First-principles data

| Formula | Symmetry | Case | Theory | Remark | Result |
|---|---|---|---|---|---|
| Cs4HBr3 | Cmmm, No. 65 | - | HSE06 | - | computed widest gap near the Fermi level 4.042 eV; computed gap between filled and empty levels 4.042 eV |
| Pd2Zn3 | R-3m, No. 166 | - | MS1 | doubtful | density of states within about 0.4 eV of the Fermi level 0.210 states/eV per atom |
| Ca2YAu3 | Cmmm | (010) surface, 7.6 Å film | HSE06 | - | computed band gap 0.0 eV |
| ordered TaW0.5Mo0.5 | Fm-3m, No. 225 | neutral Vac_W, 32-atom cell, from the pure elements | r²SCAN | - | formation energy 3.4 eV |
| Cd5ZnS5Se | Cm | As substituting for S (site 1 of 5), 6.67% As | DD-PBE0 | - | net spin moment of the cell 1 μB; largest spin moment on one atom 0.257 μB |
| (100) SmZn2Al2 surface | I4/mmm, No. 139 | 4.1 Å film | r²SCAN | not the ground state | net magnetic moment 1.3 μB per atom |
| (11-20) Co2AgAl surface | P3m1, No. 156 | 8.1 Å film | r2SCAN+rVV10 | - | density of states within about 0.2 eV of the Fermi level 0.500 states/eV per atom; spin polarisation near the Fermi level -45.39 %; largest spin moment on one atom 2.148 μB |
| RbScS2O8 | P-3, No. 147 | neutral H_i, 36-atom cell | r2SCAN+rVV10 | - | computed widest gap near the Fermi level 4.307 eV; computed gap between filled and empty levels 4.307 eV |